| compound | symmetry | functional | bulk elastic modulus [GPa] |
|---|---|---|---|
| MgBeSi2P4 | No. 82 | DFT-r2SCAN | 89 |
| RhPt2Al2 | No. 164 | SevenNet-l3i5 (machine-learned potential) | 189 |
| ZnIn2SnO6 | No. 148 | DFT-PBEsol | 136 |
| Zn2PBr | No. 115 | DFT-PBEsol | 51 |
| KZn2BO3Br2 | No. 155 | DFT-PBEsol | 33 |
| Cs4TeSeS4 | No. 8 | PET-OMat-S (machine-learned potential) | 12 |
| Cu2Ga2SeTe3 | No. 5 | PET-OMat-S (machine-learned potential) | 50 |
| YCu3As2 | P-3m1 | DFT-HSE06 | 100 |
| NbRuPd | No. 194 | MACE-MPA-0 (machine-learned potential) | 258 |
| CuRh2Al4 | No. 65 | PET-OMat-S (machine-learned potential) | 142 |
| Ca3In2Sn | No. 65 | DFT-HSE06 | 36 |
| CaAuRuSi2 | No. 119 | DFT-HSE06 | 131 |